| crystal | symmetry | case | functional | remark | ΔHf [eV/atom] |
|---|---|---|---|---|---|
| chromium selenide bromide | P3m1 | nanosheet, number of layers: 1 | rVV10 | - | -0.7 |
| In₃Ga₂BAsSb₅ | Pmm2 | - | DFT (PBEsol) | - | 0.1 |
| Bi₂AgSbTe₄ | I4/mmm | - | DFT (r2SCAN) | - | -0.1 |
| Ag₂SiTe₃ | Imm2 | - | DFT (PBEsol) | - | 0.0 |
| Sn₂GeSiO₈ | Imm2 | - | DFT (PBEsol) | - | -1.9 |
| Al₂Ni₂TaTiSi₂ | Pmm2 | - | SCAN+rVV10 | - | -0.3 |
| AlAg₄Au | Cmmm | - | r2SCAN+SOC | - | -0.1 |
| Ga₃Al₃AgSr | P4mm | - | r2SCAN+SOC | - | -0.3 |
| GeSb4Se4 | P-3m1 | - | DFT (r2SCAN) | doubtful: it includes the strain energy of another functional's geometry | -0.2 |
| Zn2SeTe | I-42d | - | PET-MAD-S 1.6+D3(BJ) (machine-learned potential) | - | -0.7 |
| Al₂Nb₃C | P4₁32 | - | DFT (r2SCAN) | - | -0.6 |
| ScHfGe₂Sb₂ | Imma | - | PET-OMAD-S (machine-learned potential) | - | -0.6 |
| Cr₂Cu₂Ba₂Te₅S | Pm | - | hybrid DFT (HSE06) | doubtful: it includes the strain energy of another functional's geometry | -1.0 |
| Sr₄Te₃Se₅ | P1 | - | DFT (PBEsol) | - | -1.2 |
| Bi₃AsTe₃ | P2₁/m | - | DFT (r2SCAN) | doubtful: it includes the strain energy of another functional's geometry | -0.1 |
| Zr3Rh2PdAlIn2 | Amm2 | - | r2SCAN+rVV10 | doubtful: it includes the strain energy of another functional's geometry | -0.8 |
| Rh₃NiTa₂ | C2 | - | MACE-MPA-0 (machine-learned potential) | - | -0.4 |
| InRu₄Hf₅ | P4/mmm | - | DFT (r2SCAN) | - | -0.7 |
| CsRbCu2F6 | I422 | - | DFT (PBEsol) | - | -2.1 |
| Zn₄HgTe₅ | I4̄m2 | - | DFT (r2SCAN) | - | -0.5 |
| sodium bismuth tungstate | C2/m | - | hybrid DFT (HSE06) | - | -2.0 |
| Ca4IrCu | C2/c | - | PET-OMAD-S (machine-learned potential) | - | -0.2 |
| ZnBeTe₂ | Pmn2₁ | - | vdW-DF3-opt1 | doubtful: it includes the strain energy of another functional's geometry | -0.4 |
| Rh₁₂NbHf₃ | Im3̄m | - | PET-OMAD-S (machine-learned potential) | - | -0.7 |